Computed values

[r2SCAN] Sr2La2Cr3SbO12 (31-1) in C2/m: surface energy = 1.49 J m-2
[Boltzmann equation in r²SCAN+U, with Mg's mass set to 65.4] MgFeGe2O6 in C2/c, temperature: 300, mass of: Mg, mass: 65.4: r2SCAN+U BTE mode-averaged phonon linewidth normalized by frequency at 300 K with mass substitution on one element = 1.44 %, κ_C/(κ_P + κ_C) at T = 300 K (phonon BTE, r2SCAN+U, mass substitution on one element) = 4.65 %, relative contribution of four-phonon processes to the scattering of heat-carrying modes at 300 K, from the r²SCAN+U Boltzmann transport equation with the atomic mass of one element modified = 3.9 %, phonon mean free path at 50% cumulative lattice thermal conductivity at 300 K (BTE, r2SCAN+U, one element's mass changed) = 67.1 nm
[a fit to the RPA's screening (on r²SCAN's bands)] Ca2NdTaO6 in Pc: screening parameter μ = 1.41 Å⁻¹
[HSE06+D3] Sn2Sb2Te4S in P-3m1: E_f = -0.23 eV per atom
[r2SCAN] NaCu4S4 in P-3m1: theoretical density = 4.46 g/cm³, formation energy ΔE_cp relative to the most competing phases = 8 meV/atom, atomization energy per atom = 3.64 eV per atom, DOS at the Fermi level = 0.24 per eV per atom
[r²SCAN+rVV10] X2-scandium monosilicate (110): surface energy = 1.32 J m-2
[r2SCAN] KZnAs in P-6m2: r2SCAN electron-phonon coupling constant λ at a doping of 0.05 holes per atom = 0.253, r2SCAN logarithmically averaged phonon energy ħω_log at a doping of 0.05 holes per atom = 16.6 meV, superconducting T_c from an anisotropic r2SCAN calculation at a hole concentration of 0.05 per atom = 0.0 K, r2SCAN-calculated critical temperature for superconductivity at a hole doping level of 0.05 per atom = 0.0 K
[HSE06] Y2Te5 in Cmcm: net spin moment = 0.00 μB/atom
[r²SCAN+U] TlNi2SbO6 in R3: net spin moment = 0.00 μB/atom
[r²SCAN, from the optical spectrum] Zr4CuAl in P-6m2: ω_p,intra = 2.65 eV
[r²SCAN+rVV10] chalcopyrite cadmium tin diarsenide in I-42d: thermal-conductivity-weighted median phonon mean free path at 300 K from r2SCAN BTE calculations = 225.0 nm, Γ_4ph/Γ_total of heat-carrying phonons at 300 K (r2SCAN, BTE) = 21.7 %, increase in lattice thermal conductivity on isotopic purification at 300 K (dispersion-corrected r2SCAN) = 1.3 %
[r2SCAN] TiAlGe in I41/amd: atomic volume = 15.7 A^3/atom
[r²SCAN+rVV10] Sb2TeSe2 (11-20) in R3m: surface energy = 0.48 J m-2
[r²SCAN+rVV10] HgTe2O2F10 in C2/c: net spin moment = 0.00 μB/atom
[r²SCAN+rVV10] MgHg3Se4 (100) in P-43m (remark: may be polar): surface energy = 1.34 J m-2
[r2SCAN] BaZnOTe in R3m: G = 23 GPa, modulus of elasticity = 60 GPa
[r²SCAN, from the optical spectrum] NiTa8C4S8 in R-3m: ω_p,intra = 2.96 eV
[r2SCAN] ZrPdGe in Pnma, (112) surface: vacuum work function = 4.30 eV
[r2SCAN] V8Be in I4/mmm (remark: the magnetic order is undecided): net spin moment = 0.00 μB/atom
[Boltzmann equation in the hybrid HSE06, with Mn's mass set to 220] Mn2CrSbO6 in R3, temperature: 300, mass of: Mn, mass: 220.0: HSE06-BTE average phonon linewidth normalized by frequency at 300 K with mass substitution on one element = 1.46 %, κ_C/(κ_P + κ_C) at T = 300 K (phonon BTE, HSE06, mass substitution on one element) = 2.69 %, four-phonon scattering fraction for heat-carrying phonons at 300 K (BTE, HSE06, one element's mass changed) = 13.2 %, Λ_50% of κ_L accumulation (300 K, BTE, HSE06, one element's mass changed) = 96.5 nm
[r2SCAN] ThRe2Al2B in P4/mmm: atomic volume = 16.9 A^3/atom
[r²SCAN, from the Fermi surface] Pd3S4 in Fd-3m: average plasma frequency = 1.89 eV
[r2SCAN] calcium ferrite-type CaAl2O4 in Pnma: theoretical density = 4.00 g/cm³, formation energy ΔE_cp relative to the most competing phases = 32 meV/atom, atomization energy per atom = 6.24 eV per atom; vs measured: CaAl2O4 (P21/c): density = 2945 kg/m³ (X-ray)
[r2SCAN] WCoB in Pnma: G = 215 GPa, modulus of elasticity = 537 GPa
[r²SCAN+rVV10] Zr3TiO8 (112) in I-42m: surface energy = 1.60 J m-2
[r2SCAN] RhAs2O6 in P42/mnm: net spin moment = 0.00 μB/atom
[r²SCANh] AgCdAlTe3 in Cc: computed lowest direct bandgap = 1.57 eV, computed E_g^SOC = 1.43 eV, theoretical density = 5.43 g/cm³, formation energy ΔE_cp relative to the most competing phases = 21 meV/atom
[r2SCAN] MnPt2Se6 in C2/m (remark: the magnetic order is undecided): largest atomic magnetic moment = 3.74 μ_B, μ_0M_s = 0.21 T, abs((N_↑ − N_↓)/(N_↑ + N_↓)) at E_F = 51 %, magnetic energy difference ΔE = E_other − E_FM (lowest-energy other order) = 4 meV per magnetic atom
[Meep, on r²SCAN] Ti3ON in R3c: ER of the wire-grid polarizer (WGP) at 248 nm = 22.2 dB, optical transmission through the wire-grid polarizer (WGP) at 248 nm = 45 %
[r2SCAN] Ca2PtN2 in Immm: atomic volume = 15.0 A^3/atom
[HSE06] BaW2O6 in C2/m: computed lowest direct bandgap = 2.60 eV, computed E_g^SOC = 2.48 eV, theoretical density = 7.35 g/cm³, formation energy ΔE_cp relative to the most competing phases = 56 meV/atom
[AMSET without the carriers' screening of phonons (r²SCAN's bands fitted to HSE06's, with spin-orbit coupling)] MgZn2S3 in Cmc21: relative contribution of polar optical phonons to electron scattering in the pure crystal at 600 K = 95 %, thermoelectric power factor (PF) anisotropy ratio, best/worst axis, with electron doping optimised for the best axis (AMSET, T = 600 K) = 1.1, maximum n-type power factor along the best axis at 600 K (AMSET) = 3.6 μW/(cm K²), n-type electrical conductivity from AMSET at a carrier density of 10¹⁹ cm⁻³ and T = 600 K = 72 S/cm, μ_n from AMSET at 600 K and 10¹⁹ electrons/cm³ = 45 cm²/Vs